Simulation summary

Crystal; Space group; System; Functional; Remark; Energy of substitution [eV]
HfPdZn₄; P6/mmm, hexagonal; Li atom occupying a Zn lattice site (Li_Zn), sublattice concentration 1/24; optPBE-vdW; doubtful: it includes the strain energy of another functional's geometry; 0.0
C15 TaV₂; Fd-3m, cubic; Nb atom occupying a vanadium lattice site (Nb_V), sublattice concentration 1/16; GGA-PBEsol; -; 0.4
Sc₃NO₃; P2₁/m, monoclinic; H atom occupying an O lattice site (H_O) (site 3 of 3), sublattice concentration 1/12; GGA-PBEsol; -; 5.1
ordered BaMg₀.₅Zn₁.₅Ga₂; C222, orthorhombic; Co atom occupying a Zn lattice site (Co_Zn) (5-fold site), sublattice concentration 1/9; r²SCAN; -; 1.1
Ti5Se4; I4/m; Sr substituting for Ti (12-fold site), 1 in 15; PET-OMat-S (machine-learned potential); -; 3.3
Hf₂Si (dihafnium silicide); I4/mcm, tetragonal; Cu atom occupying a Hf lattice site (Cu_Hf), sublattice concentration 1/16; r2SCAN+SOC; doubtful: it includes the strain energy of another functional's geometry; 2.8
Ba₂NiSbO₆; Fm-3m, cubic; Sn atom occupying a Sb lattice site (Sn_Sb), sublattice concentration 1/4; r2SCAN+SOC; -; 0.3
ordered Cd₀.₅Zn₀.₅Se; C2, monoclinic; Cl atom occupying a Se lattice site (Cl_Se) (next to 1 Cd and 3 Zn), sublattice concentration 1/18; LDA; doubtful: it includes the strain energy of another functional's geometry; 0.5
Ta₂NbWS₈; P3m1, trigonal; Cl atom occupying a S lattice site (Cl_S) (site 4 of 8), sublattice concentration 1/32; rVV10; -; -0.7
fluorite-type CoSi2; Fm-3m; Cr substituting for Si, 1 in 16; HSE; -; 1.9
Mg₆Rh₂Pt; P-3m1, trigonal; Cu atom occupying a Rh lattice site (Cu_Rh), sublattice concentration 1/8; MS-PBEl; doubtful: it includes the strain energy of another functional's geometry; 1.2
In2Al3P5; C2; Sn substituting for In, 1 in 6; HSE; doubtful: it includes the strain energy of another functional's geometry; 1.8
SrCuNiP₂; I-4m2, tetragonal; Co atom occupying a Ni lattice site (Co_Ni), sublattice concentration 1/5; MACE-MPA-0 (machine-learned potential); doubtful: it relaxed to a cell whose proportions differ from the given one's by over 8%; 0.3
double perovskite La₂NiRuO₆; -; Sb atom occupying a Ni lattice site (Sb_Ni), sublattice concentration 1/4; r2SCAN+rVV10; -; 0.8
Fe₃Al (triiron aluminide); Fm-3m, cubic; Cr atom occupying an Al lattice site (Cr_Al), sublattice concentration 1/8; SCAN+rVV10; doubtful: it includes the strain energy of another functional's geometry; 0.8
ZrTiTa2N4; Pmm2; Nb substituting for Zr, under -1% of biaxial strain in the (001) plane (on the ordered crystal's own axes), 1 in 4; GGA-PBEsol; -; 0.9
AuGa₂; I4/mmm, tetragonal; Sn atom occupying a Ga lattice site (Sn_Ga), -1% biaxial strain in the (001) plane, 1/16 doping; rev-vdW-DF2; doubtful: it includes the strain energy of another functional's geometry; 0.3
GeSi₃C₃Sn; Pm, monoclinic; As atom occupying a Sn lattice site (As_Sn), sublattice concentration 1/4; r²SCAN; -; 0.8
CaY₂ZrAs₄; P2/m, monoclinic; Si atom occupying an As lattice site (Si_As) (next to 1 Ca, 3 Y and 2 Zr), sublattice concentration 1/16; GGA-PBEsol; -; 1.9
FeAl3Si2; Pbcn; Ge substituting for Si, 1 in 8; optB86b-vdW; doubtful: it includes the strain energy of another functional's geometry; 0.2
ordered GaSe₀.₇₅S₀.₂₅; Pmc2₁, orthorhombic; As atom occupying a Se lattice site (As_Se) (site 3 of 3), sublattice concentration 1/12; PET-OMAD-S+D3(BJ) (machine-learned potential); -; 1.3
CdCN2; R-3m; Pb substituting for Cd, 1 in 13; r2SCAN+rVV10; -; 0.6
TaSn2S4Se2; P-3m1; Al substituting for Sn, 1 in 8; MS-B86bl; doubtful: it includes the strain energy of another functional's geometry; -1.1
Mg₂SiO₄ (dimagnesium silicate); Cmc2₁, orthorhombic; Rh atom occupying a Si lattice site (Rh_Si), sublattice concentration 1/6; r²SCAN; -; 6.2